{"formula": "BaTe (barium monotelluride)", "sg": "P-3m1", "xc": "r2SCAN+rVV10", "compression modulus [GPa]": 32, "observed": "BaTe (Fm-3m): bulk modulus 29.4 GPa (high-pressure x-ray diffraction)"}
{"formula": "CuNiCa2As2", "sg": "P-6m2", "xc": "HSE06", "maximum on-site magnetic moment [μ_B]": 0.14, "spontaneous magnetization [T]": 0.02}
{"formula": "(211)-oriented La32CTe23 surface", "sg": "I-4", "xc": "r2SCAN+rVV10", "surface energy [J/m2]": 0.91}
{"formula": "orthorhombic perovskite calcium iridate", "xc": "r²SCAN", "surface energy weighted by Wulff facet area fractions [J/m2]": 1.44, "fraction of the Wulff shape covered by the predominant {hkl} family [%]": 29, "flatness of the Wulff construction": 1.07, "crystal elongation from the Wulff construction": 1.04, "equilibrium morphology sphericity": 0.95, "ΔEf (5 nm particle) [eV/atom]": -1.732}